| Crystal | Space group | Case | Theory | Remark | Result | lab value |
|---|---|---|---|---|---|---|
| Fe1 Ge1 Os1 Rh1 | F-43m, #216 | - | PBEsol | - | Debye temperature ΘD from the average sound velocity 351.6 K | - |
| As3 La3 Lu1 Sb3 Y2 | Cm, #8 | - | r2SCAN | - | formation energy per atom -1.60 eV per atom | - |
| Ca1 O4 Sr1 | P2/c, #13 | - | MS2 | - | harmonic average of the effective mass of holes over crystal directions 1.567 m_0 | - |
| Cu5 Ge1 In1 | P4/mmm, #123 | - | PBEsol | - | formation energy per atom 0.07 eV per atom | - |
| K2 Rb2 S1 Se1 | Pmn2_1, #31 | -0.5% (010) biaxial strain | CAM-B3LYP | - | computed electronic band gap 5.71 eV | - |
| AZTS | I-42m, #121 | (001) in-plane biaxial strain of +1.5%, no out-of-plane cell relaxation | PBEsol | - | wavenumber of the lowest-lying optical phonon at the Brillouin zone centre (negative if imaginary) 48.67 cm^-1 | - |
| Ga3 N2 Sb1 | Cm, #8 | - | PBEsol | doubtful | mean density of states in a window of roughly ±0.4 eV centred on EF 0.179 states/eV per atom | - |
| O1 S5 Sr1 Ta2 | Cm, #8 | - | r²SCAN50 | - | computed electronic band gap 4.49 eV | - |
| Cl5 Cs1 Rb4 | Immm, #71 | - | HSE06 | - | computed electronic band gap 6.17 eV | - |
| NaPS2 | C2/c | - | HSE06 | - | computed electronic band gap 2.10 eV | - |
| Ga1 La1 Se2 | P2_1, #4 | (001) in-plane biaxial strain of +3%, no out-of-plane cell relaxation | B1WC | - | computed electronic band gap 1.31 eV | - |
| F1 H4 K5 | R-3m, #166 | - | AM05 | - | average volume per atom 22.0 Å³/atom | - |
| Ta4NiIr7 | C2/m | - | r2SCAN | - | mean density of states in a window of roughly ±0.4 eV centred on EF 0.538 states/eV per atom | - |
| SrCu2Al | R-3m | - | PBEsol | - | wavenumber of the lowest-lying optical phonon at the Brillouin zone centre (negative if imaginary) 75.97 cm^-1 | - |
| Al1 Cu2 Mg8 Zn1 | P422, #89 | - | r2SCAN | - | D_calc 3.031 g/cc; average distance from each atom to its closest neighbor 2.701 Å; a 6.639 Å; c-axis lattice parameter 5.143 Å; average distance between Zn and its 10 nearest neighbours 2.727 Å; average distance between Al and its 10 nearest neighbours 2.783 Å | - |
| Al2 Se1 Sn1 | I-42d, #122 | +2% (110) biaxial strain | PBEsol | - | average volume per atom 27.4 Å³/atom | - |
| Ag1 Au1 Zr2 | I4/mmm, #139 | at the lattice parameters of Zr2AuZn | PBEsol | doubtful | direction-averaged ωp 6.838 eV; bare in-plane plasma frequency ωp,ab 7.144 eV | - |
| Lu1 Mg3 Y2 | P4/mmm, #123 | - | MACE-MPA-0 (machine-learned potential) | - | average volume per atom 27.0 Å³/atom | - |
| Au1 Pd1 S4 V2 | P-3m1, #164 | - | LDA | doubtful: it includes the strain energy of another functional's geometry | formation energy per atom -0.88 eV per atom | - |
| C2 Ge1 Si4 Sn5 | Cm, #8 | -1% (001) biaxial strain | HSE06 | - | computed electronic band gap 0.00 eV | - |
| TaIr | P4/mmm | - | HSE06 | - | bulk modulus 304 GPa | - |
| Ag3BiS2Te2 | C2 | - | rMGGAC | - | mean density of states in a window of roughly ±0.2 eV centred on EF 0.412 states/eV per atom | - |
| Mo3 Nb2 | R-3m, #166 | external pressure of 4 GPa | r²SCAN+D3(BJ) | - | mean density of states in a window of roughly ±0.2 eV centred on EF 0.534 states/eV per atom | - |
| HfSi2 | P6422 | - | HSE06 | - | computed electronic band gap 0.00 eV | HfSi2 (Cmcm): band gap 0 eV (metallic, no gap) |